Simulation summary

AlBN2 [Pmm2, #25], P = 2 GPa / r2SCAN+rVV10 / mean atomic volume: 10.2 Å^3/atom
AgAu3Cu3 [I4mm, #107] / r2SCAN meta-GGA / mean atomic volume: 14.9 Å^3/atom
BaLi2O4Sn [I-42m, #121] / DFT-LDA / calculated electronic band gap: 2.72 eV
C7H12Cl6N6O6 [C2, #5] / r2SCAN0 / calculated lowest direct bandgap: 6.519 eV
rhombohedral double perovskite Ba2BiO6Ta / DFT (PBEsol) (remark: without LO-TO splitting) / highest-frequency Γ mode without LO–TO splitting: 763 cm-1
ReS4W [R3m, #160] / r2SCAN+D3(BJ) (remark: doubtful: the average over energy may be far from the value at the Fermi level itself, and can even change the other way) / electronic density of states near the Fermi level (within about 0.2 eV): 0.655 states/eV per atom
Al3As2In4P5 [R3m, #160] / PET-MAD-S 1.6 (machine-learned potential) / Voigt–Reuss–Hill shear modulus: 33.87 GPa / isotropic Young's modulus in the Voigt–Reuss–Hill (VRH) scheme: 87.02 GPa / c11: 118.4 GPa / c12: 45.44 GPa / c13: 36.85 GPa / c33: 131.3 GPa
GeIn2O6Zn [P-3m1, #164] / r2SCAN+D3(BJ) / mean atomic volume: 12.4 Å^3/atom